Computed values

| crystal | space group | case | theory | remark | ΔHf (EF = E_VBM + Eg/2) [eV] |
|---|---|---|---|---|---|
| monoclinic BaAg2PdF6 | C2/m, No. 12 | Ba_{Ag}, optimal growth conditions for forming the defect | r2SCAN with HSE06 band edges | further charges may be stable | 2.03 |